{"compound": "BiRh₁₈P₁₁", "space_group": "#5", "method": "LDA", "electronic density of states near the Fermi level (within about 0.4 eV) [states/eV per atom]": 0.426}
{"compound": "In₈Rh₄Ir₂SrBa", "space_group": "#10", "method": "vdW-DF2", "electronic density of states near the Fermi level (within about 0.4 eV) [states/eV per atom]": 0.547}
{"compound": "TiZr4In", "space_group": "P2/m", "method": "TM", "electronic density of states near the Fermi level (within about 0.4 eV) [states/eV per atom]": 1.290}
{"compound": "HfZrSn2S8", "space_group": "C2/m", "system": "As substituting for S (next to 1 Hf, 1 Sn and 1 Zr), 1 in 32", "method": "r2SCAN", "substitution energy [eV]": 2.6}
{"compound": "Cu₈Au", "space_group": "#139", "method": "MS-B86bl", "remark": "doubtful: it includes the strain energy of another functional's geometry", "formation energy [eV atom⁻¹]": 0.0}
{"compound": "Ta13Mo3", "space_group": "Amm2", "system": "neutral Ta vacancy (site 5 of 7), 32-atom cell, Ta-rich", "method": "HSE06", "remark": "doubtful: it includes the strain energy of another functional's geometry", "defect formation enthalpy ΔHf [eV]": 3.9}
{"compound": "Pb₂CN₂BrCl", "space_group": "#8", "method": "PBEsol", "compression modulus [GPa]": 36}
{"compound": "Cr₂MoW₃ (1 0 1) surface", "space_group": "#123", "system": "11.6 Å thin film", "method": "v2-sregTM", "electronic density of states near the Fermi level (within about 0.2 eV) [states/eV per atom]": 0.888}